uncovered (111) face of palladium, O atom (bonded to H and C, and to Pd of the surface) of intact adsorbed EtOH, adsorption density 0.95 nm⁻²
functional: r²SCAN on r²SCAN+rVV10 geometries
initial-state Bader charge of O (no core hole): -1.15 e
q_Bader(O) with the core hole (hole charge included): -0.81 e
extra electrons in the adsorbate's Bader volumes with the core hole relative to the ground state (overestimate of charge transfer): 0.38

strontium-doped Hf0.5Zr0.5O2 in the polar Pca2_1 phase, Sr on 3.12% of cation sites with compensating V_O on 1.56% of O sites, (111) film, equibiaxial strain 0%, one SQS realization (Zr16Hf15SrO63), lowest unconstrained path found for polarization switching in 32 f.u.
functional: DFT-LDA
remark: not checked against measurements
polarisation switching barrier: 39.9 meV per formula unit